r²SCAN run on As dangling bond (back-bonded to two Ga) near the Al₂O₃/As-terminated GaAs(001) interface, 0.7 Å into the GaAs from interface 1, the upper As-terminated (001) face of GaAs against Al2O3, total charge 0, reaction: As-H + H′2 → As-H′ + HH′ (remark: one path at one site in one model; an end point may not be fully relaxed; more than one step, with one saddle converged; the path dips below its end; only H's modes are counted, with one too many at the saddle; not checked against measurements) finished: ZPE correction to the forward barrier (H) = -0.142 eV, ZPE correction to the forward barrier (D) = -0.101 eV, ΔZPE of the reverse barrier with hydrogen = -0.139 eV, ΔZPE of the reverse barrier with deuterium = -0.099 eV, reaction ZPE change, products minus reactants, with ¹H = -0.003 eV, ZPE(final state) − ZPE(initial state), D isotope = -0.002 eV
r²SCAN run on O vacancy defect near the interface of an amorphous SiO₂ film with a β-Ga₂O₃(-201) substrate, 2.9 Å into the β-Ga2O3 from interface 1, total charge +2, reaction: H in the O vacancy + H on a nearby anion → the vacancy + H2 (remark: one path at one site in one model; only H's modes are counted; not checked against measurements) finished: ZPE correction to the forward barrier (H) = -0.128 eV, ZPE correction to the forward barrier (D) = -0.091 eV, ΔZPE of the reverse barrier with hydrogen = -0.027 eV, ΔZPE of the reverse barrier with deuterium = -0.019 eV, reaction ZPE change, products minus reactants, with ¹H = -0.101 eV, ZPE(final state) − ZPE(initial state), D isotope = -0.072 eV
r²SCAN run on O vacancy near the SiO₂/strained-Si₀.₇₅Ge₀.₂₅(110) interface, strain set by Si, 0.1 Å into the Si0.75Ge0.25 from interface 1, total charge 0, reaction: Si-Si + H2 → Si-H + H-Si (remark: one path at one site in one model; only H's modes are counted; not checked against measurements) finished: ZPE correction to the forward barrier (H) = 0.030 eV, ZPE correction to the forward barrier (D) = 0.022 eV, ΔZPE of the reverse barrier with hydrogen = -0.069 eV, ΔZPE of the reverse barrier with deuterium = -0.049 eV, reaction ZPE change, products minus reactants, with ¹H = 0.099 eV, ZPE(final state) − ZPE(initial state), D isotope = 0.070 eV
r²SCAN run on near-interface V_O, monoclinic ZrO₂(001) on amorphous SiO₂, 0.2 Å into the monoclinic ZrO2 from interface 1, total charge 0, reaction: the O vacancy + H2 → 2 H on its cations (remark: one path at one site in one model; only H's modes are counted; not checked against measurements) finished: ZPE correction to the forward barrier (H) = 0.055 eV, ZPE correction to the forward barrier (D) = 0.039 eV, ΔZPE of the reverse barrier with hydrogen = -0.056 eV, ΔZPE of the reverse barrier with deuterium = -0.040 eV, reaction ZPE change, products minus reactants, with ¹H = 0.111 eV, ZPE(final state) − ZPE(initial state), D isotope = 0.078 eV
r²SCAN run on SiO₂ on pseudomorphic Si₀.₅Ge₀.₅(001) with the in-plane lattice constant of Si, Si dangling bond (backed by two Si and one Ge, a model of the Pb1 centre) near the interface, 1.0 Å into the Si0.5Ge0.5 from interface 1, total charge 0, reaction: Si• + NH3 → Si-NH2 + H (remark: one path at one site in one model; the bonds that change differ from those named; the released atom ends up bonded, not free; only H's modes are counted; not checked against measurements) finished: ZPE correction to the forward barrier (H) = -0.194 eV, ZPE correction to the forward barrier (D) = -0.137 eV, ΔZPE of the reverse barrier with hydrogen = -0.077 eV, ΔZPE of the reverse barrier with deuterium = -0.054 eV, reaction ZPE change, products minus reactants, with ¹H = -0.118 eV, ZPE(final state) − ZPE(initial state), D isotope = -0.083 eV